{"compound": "Y2ScGe2", "space_group": "P4/mbm", "system": "(100) surface, 10.9 Å film", "method": "HSE06", "theoretical band gap [eV]": 0.00}
{"compound": "HfMn2P2", "space_group": "I4/mmm", "system": "(100) surface, 3.8 Å film", "method": "PBEsol", "theoretical band gap [eV]": 0.00}
{"compound": "Ca1 Ni1 Sb2", "space_group": "P4/nmm", "system": "(100) surface, slab thickness = 6.5 Å", "method": "HSE06", "theoretical band gap [eV]": 0.00}
{"compound": "Co1 Pt2 Zr1", "space_group": "I4/mmm", "method": "v2-sregTM", "theoretical band gap [eV]": 0.00}